Simulation summary

* Y3AuZn2 (P4/mmm): DFT (PBEsol) (remark: without LO-TO splitting) highest optical phonon frequency at Γ 163 1/cm